First-principles data

the gas-phase reaction SnBr4 + HF → SnFBr3 + HBr
functional: r²SCAN-D4//PBE0-D3(BJ)
remark: not checked against measurements; the barrier from the reactants' complex may be much higher
single-step enthalpy barrier at 298 K from separated reactants: 53.7 kJ/mol

gaseous Pt(OH)2, name: dihydroxoplatinum
functional: binary-encounter-Bethe (BEB) theory on Hartree-Fock orbitals with an ωB97M-V threshold
remark: not checked against measurements; its ionization threshold is unsure; Hartree-Fock's electronic state may differ from DFT's; a ground state's spin is unsure
total electron ionization cross section at 70 eV: 8.61 Å²
total electron ionization cross section at 100 eV: 8.75 Å²
total electron ionization cross section at 200 eV: 7.47 Å²
total electron ionization cross section at 500 eV: 4.67 Å²
total electron ionization cross section at 1000 eV: 2.90 Å²